Computed values

At the r2SCAN with spin–orbit coupling level, holes in Al2S2Se2Zn (C2) shows a S at carrier concentration 1e+18 cm⁻³ and T = 600 K of 720 μV K⁻¹, a S at carrier concentration 1e+19 cm⁻³ and T = 600 K of 522 μV K⁻¹, a S at carrier concentration 1e+20 cm⁻³ and T = 600 K of 325 μV K⁻¹ and a S at carrier concentration 1e+21 cm⁻³ and T = 600 K of 134 μV K⁻¹.
At the r2SCAN meta-GGA level, F6GaIn3 (Fmmm) (remark: has imaginary modes; without LO-TO splitting) shows an ω_max(Γ) of 517 cm⁻¹.